Simulation summary

- S impurity at the Σ9 (221)[1-10] symmetric tilt grain boundary in face-centered cubic Cu, most stable site, one solute atom per 0.77 nm²: r2SCAN shortest S-Cu distance from the solute 2.34 Å, Bader charge of the S solute -0.80 e, Voronoi volume of the S solute 11.9 Å³
- S at the coincidence interface of Cu(111) with N-terminated TiN(111), most stable site, one solute atom per 0.66 nm², matched at 4:3 surface cells, rotated by 30°, TiN strained by -2.4% and -2.4%: r2SCAN (remark: an idealized interface, with no sites tried inside the TiN) shortest S-Cu distance from the solute 2.26 Å, shortest S-N distance from the solute 2.40 Å, Bader charge of the S solute -0.68 e, Voronoi volume of the S solute 11.2 Å³